Calculated properties

* Ca2ZnSn (No. 38): r2SCAN meta-GGA mean Bader basin volume (Ca) 16.7 Å³, mean Bader basin volume (Zn) 35.6 Å³, mean Bader basin volume (Sn) 45.6 Å³
* La3Al2RhO9 (No. 164): r2SCAN meta-GGA mean Bader charge (La) 2.15 e, mean Bader charge (Al) 2.60 e, mean Bader charge (Rh) 1.38 e, mean Bader charge (O) -1.45 e
* MnPd7Sb2Te2 (No. 139): r2SCAN meta-GGA nearest neighbours (Pd–Sb) 2.61 Å, nearest neighbours (Pd–Te) 2.71 Å, nearest neighbours (Mn–Pd) 2.78 Å, nearest neighbours (Pd–Pd) 2.78 Å
* Cu5InGe (No. 123): r2SCAN meta-GGA permittivity at 633 nm (ε1) -10, permittivity at 633 nm (ε2) 8.5